Calculated properties

## hexagonal yttrium(III) iodide (YI$_{3}$) (P6$_{3}$/m)
hybrid DFT (HSE06) results
remark: doubtful: it relaxed to a cell whose proportions differ from the given one's by over 8%
calculated energy band gap: 3.26 eV

## OsGaO4 (P21/c), +0.5% biaxial strain in the (100) plane
DFT (r2SCAN) results
V/N: 10.5 Å3/atom

## rhombohedral KBrI$_{6}$ (R$\bar{3}$m)
DFT (r2SCAN) results
m$_{h}$* (harmonic average over directions): 1.752 m0

## tetragonal YC2 (I4/mmm), +2% uniaxial strain along [110], other dimensions held
DFT (r2SCAN) results
⟨d$_{NN}$⟩: 1.677 Å
minimum distance from Y to its nearest neighbors: 2.446 Å
distance from Y to its farthest first-shell neighbor: 2.729 Å

## rhombohedral cadmium rhodium chloride (CdRhCl$_{6}$) (R$\bar{3}$)
rSCAN results
calculated energy band gap: 0.00 eV

## trigonal scandium gallium aluminum oxide (ScGaAl$_{2}$O$_{6}$) (P$\bar{3}$m1), using the ScInAl$_{2}$O$_{6}$ cell parameters
hybrid DFT (HSE06) results
calculated energy band gap: 4.49 eV

## tetragonal calcium lanthanum selenide (CaLaSe$_{2}$) (P4/mmm), +1.5% biaxial strain parallel to (001)
hybrid DFT (HSE06) results
V/N: 28.0 Å3/atom

## orthorhombic CdSiSbAs (I2$_{1}$2$_{1}$2$_{1}$)
MACE-MPA-0 (machine-learned potential) results
bulk modulus B$_{0}$: 49 GPa

## tetragonal copper gallium telluride (Cu$_{3}$GaTe$_{4}$) (I$\bar{4}$2m)
DFT (r2SCAN) results
density of states within about 0.2 eV of the Fermi energy: 0.601 states/eV per atom
G$_{H}$: 14.70 GPa
E$_{Hill}$: 40.68 GPa
single-crystal elastic constant C11: 68.73 GPa
single-crystal elastic constant C12: 53.11 GPa
single-crystal elastic constant C13: 52.69 GPa

## rhombohedral Cr$_{2}$SrKRbO$_{8}$ (R3m), +4.5% biaxial strain parallel to (0001)
r²SCAN+rVV10 results
remark: doubtful
m$_{h}$* (harmonic average over directions): 3.330 m0

## Mo3ReS6Te2 (Cm), at 6 GPa
r²SCAN+D3(BJ) results
a-axis lattice constant: 25.10 Å
lattice parameter b: 3.173 Å
lattice parameter c: 5.526 Å
ρ: 7.082 g/cm3
⟨d$_{NN}$⟩: 2.427 Å
minimum distance from Re to its nearest neighbors: 2.350 Å

## TiVCSi (P-3m1)
hybrid DFT (HSE06) results
V/N: 11.8 Å3/atom